Computed values

Compound & Space group & Theory & Result \\
\hline
Pt$_{6}$Sn$_{2}$B & C2/m & DFT-r2SCAN & colour CIELAB (L*) 79; colour CIELAB (a*) 0.00; colour CIELAB (b*) 1; colour CIELAB (C*) 1 \\
FeNbO4 & Pnc2 & r²SCAN+U & gap slope with pressure 3.9 meV/GPa; calculated gap slope with log volume -0.74 eV; calculated least direct gap slope with log volume -1.11 eV; log moment slope with log volume 0.07; hydrostatic bulk modulus 190 GPa \\